{"compound": "CaPd2P", "space_group": "Cmcm, No. 63", "method": "r²SCAN", "wavelength of the reflectance dip [nm]": 400, "reflectance R(λ_dip) [%]": 34}
{"compound": "Fe6OF11", "space_group": "Cm", "method": "r²SCAN+U shifted to the HSE06 gap", "nb(589 nm)": 1.64, "refractive index at 589 nm for light polarized at 34° to a": 1.68, "index of refraction at 589 nm for light polarized 33° from the c-axis": 1.99}